Simulation summary

the reaction Ru(PF3)5(g) → Ru(s) + 5 PF3(g); RPBE//rev-vdW-DF2 (remark: this method missed its lab check, putting depositions too far uphill); electronic reaction energy ΔE_r 1.59 eV; reaction free energy ΔG(T = 200 °C, p_i = 1 bar for each gas) -1.87 eV; reaction free energy ΔG(T = 300 °C, p_i = 1 bar for each gas) -2.52 eV; reaction free energy ΔG(T = 400 °C, p_i = 1 bar for each gas) -3.15 eV
the reaction MoCl5(g) + 5/2 HCHO(g) → Mo(s) + 5/2 CO(g) + 5 HCl(g); rev-vdW-DF2 (remark: this method missed its lab check, putting depositions too far uphill); electronic reaction energy ΔE_r 1.70 eV; reaction free energy ΔG(T = 200 °C, p_i = 1 bar for each gas) -1.22 eV; reaction free energy ΔG(T = 300 °C, p_i = 1 bar for each gas) -1.74 eV; reaction free energy ΔG(T = 400 °C, p_i = 1 bar for each gas) -2.26 eV
reaction Rh(acac)3(g) + 9 HCHO(g) → Rh(s) + 9/2 C2H4(g) + 15 CO(g) + 21/2 H2(g), acac: acetylacetonate; r2SCAN+rVV10//rev-vdW-DF2 (remark: this method missed its lab check, putting depositions too far uphill); electronic reaction energy ΔE_r 15.70 eV; reaction free energy ΔG(T = 200 °C, p_i = 1 bar for each gas) -0.56 eV; reaction free energy ΔG(T = 300 °C, p_i = 1 bar for each gas) -3.39 eV; reaction free energy ΔG(T = 400 °C, p_i = 1 bar for each gas) -6.23 eV